{"formula": "hydroxylated α-Al2O3(0001) (15.3 bridging OH nm⁻²)", "case": "reaction O-H* + SnCl4 → O-SnCl3* + HCl (first ligand exchange), simulation box cross-sectional area: 1.37 nm2", "xc": "transition-state theory on r2SCAN+rVV10", "remark": "this method missed its lab check on barriers; the products lie above the transition state", "log10(k/s⁻¹) from the adsorbed state at 100 °C": 4.6, "log10(k/s⁻¹) from the adsorbed state at 200 °C": 6.3, "log10(k/s⁻¹) from the adsorbed state at 300 °C": 7.4, "log10(k/s⁻¹) from the adsorbed state at 400 °C": 8.2}
{"formula": "α-cristobalite SiO2(101) at a hydroxyl coverage of 4.9 nm⁻² (one OH per silanol Si)", "case": "reaction O-H* + InEt3 → O-InEt2* + C2H6 (first ligand exchange), simulation box cross-sectional area: 1.63 nm2", "xc": "transition-state theory on rev-vdW-DF2//r2SCAN+rVV10", "remark": "r2SCAN+rVV10 missed its lab check on barriers", "log10(k/s⁻¹) from the adsorbed state at 100 °C": 7.8, "log10(k/s⁻¹) from the adsorbed state at 200 °C": 8.8, "log10(k/s⁻¹) from the adsorbed state at 300 °C": 9.4, "log10(k/s⁻¹) from the adsorbed state at 400 °C": 9.9}
{"formula": "β-phase Si3N4(0001) at coverages of 6.0 NH2 nm⁻² and 6.0 NH nm⁻²", "case": "reaction N-H* + N-Ti(NMe2)3* → (N)2Ti(NMe2)2* + HNMe2 (later ligand exchange; following N-H* + Ti(NMe2)4 → N-Ti(NMe2)3* + HNMe2; the grafted Ti is bonded to one NH of the surface), simulation box cross-sectional area: 1.50 nm2", "xc": "transition-state theory on rev-vdW-DF2//r2SCAN+rVV10", "remark": "r2SCAN+rVV10 missed its lab check on barriers; may be largely strain", "decimal log of the per-second rate constant for surmounting the reaction barrier at 100 °C": -0.8, "decimal log of the per-second rate constant for surmounting the reaction barrier at 200 °C": 2.1, "decimal log of the per-second rate constant for surmounting the reaction barrier at 300 °C": 3.9, "decimal log of the per-second rate constant for surmounting the reaction barrier at 400 °C": 5.3}
{"formula": "Si(110) surface covered with adsorbed hydrogen", "case": "reaction H* + H* → H2(g) (recombinative desorption) at two top atoms that face each other across a trough (Si-H and Si-H), slab model with a 1.25 nm² lateral cell", "xc": "transition-state theory on rev-vdW-DF2//r2SCAN+rVV10", "remark": "r2SCAN+rVV10 missed its lab check on barriers", "log10 of k in 1/s for the activated step at a temperature of 400 °C": -2.5, "log10 of k in 1/s for the activated step at a temperature of 600 °C": 1.5, "log10 of k in 1/s for the activated step at a temperature of 800 °C": 4.0, "log10 of k in 1/s for the activated step at a temperature of 1000 °C": 5.7}
{"formula": "AlN(10-10) surface, no adsorbates or surface termination groups", "case": "reaction Ti(NMe2)4 → Ti(NMe2)3* + NMe2* (dissociative adsorption), slab model with a 0.93 nm² lateral cell", "xc": "transition-state theory on ωB97M-V//r2SCAN+rVV10", "remark": "r2SCAN+rVV10 missed its lab check on barriers; a lower path may exist; crowded by its periodic images", "log10(k/s⁻¹) from the adsorbed state at 100 °C": -2.5, "log10(k/s⁻¹) from the adsorbed state at 200 °C": 0.7, "log10(k/s⁻¹) from the adsorbed state at 300 °C": 2.8, "log10(k/s⁻¹) from the adsorbed state at 400 °C": 4.2}
{"formula": "H-covered Ge(110) surface, apart from the reacting sites", "case": "reaction B(CH3)3(g) → B(CH3)2* + CH3* (dissociative adsorption) at two bonded surface atoms (bare Ge and bare Ge), slab model with a 1.36 nm² lateral cell", "xc": "transition-state theory on HSE06-D3(BJ)//r2SCAN+rVV10 with a ωB97M-V cluster correction", "remark": "r2SCAN+rVV10 missed its lab check on barriers", "log10(k/s⁻¹) from the adsorbed state at 300 °C": 4.8, "log10(k/s⁻¹) from the adsorbed state at 400 °C": 5.9, "log10(k/s⁻¹) from the adsorbed state at 500 °C": 6.7}